DFT results

| formula | system | functional | remark | result |
|---|---|---|---|---|
| amorphous SiO2 with 4.1 OH per nm² | reaction [C7H5O2]* + Ru(tmm)(CO)3 → [C7H5O2]Ru(tmm)(CO)2* + CO (Ru(tmm)(CO)3 = tricarbonyl(trimethylenemethane)ruthenium) at a full inhibitor layer of benzoic acid (bound by PhCOOH + OH* → C7H5O2* + H2O; 3.4 per nm²), 1.45 nm² cell | r²SCAN+rVV10 | one patch of a glass that a learned potential made; the slab has a lower form | atoms-in-molecules (AIM) charge of the reacting O atom at the transition state -1.22 e; atoms-in-molecules (AIM) charge of the reacting Ru atom at the transition state 0.89 e; atoms-in-molecules (AIM) charge of the reacting C atom at the transition state 1.17 e |
| amorphous HfO2 with 6.7 OH per nm² | reaction O-H* + HfCl4 → O-HfCl3* + HCl at a full inhibitor layer of CF3C2H4SH (bound by CF3C2H4SH + OH* → C3H4SF3* + H2O; 3.3 per nm²), 1.19 nm² cell | r²SCAN+rVV10 | an unconfirmed saddle; one patch of a glass that a learned potential made | atoms-in-molecules (AIM) charge of the reacting O atom at the transition state -1.30 e; atoms-in-molecules (AIM) charge of the reacting H atom at the transition state 0.43 e; atoms-in-molecules (AIM) charge of the reacting Hf atom at the transition state 2.50 e; atoms-in-molecules (AIM) charge of the reacting Cl atom at the transition state -0.48 e |